DFT results

At the DD-RSH-CAM level, Au on B's site in Al7BN8 (space group Cm) (an ordered alloy) shows a r_min(Au–N), charge state q = +2 of 2.05 Å, an off-center displacement of Au (charge state +2) of 0.24 Å, a r_min(Au–N), charge state q = +1 of 2.12 Å, an off-center displacement of Au (charge state +1) of 0.08 Å, a r_min(Au–N), charge state q = 0 of 2.16 Å and an off-center displacement of Au (charge state 0) of 0.23 Å.
At the DFT-HSE06 level, an Au_C center in Si2CN4 (space group Aea2, No. 41) shows a r_min(Au–N), charge state q = 0 of 1.81 Å, an off-center displacement of Au (charge state 0) of 0.48 Å, a r_min(Au–N), charge state q = -1 of 1.83 Å, an off-center displacement of Au (charge state -1) of 0.60 Å, a r_min(Au–N), charge state q = -2 of 1.89 Å and an off-center displacement of Au (charge state -2) of 0.57 Å.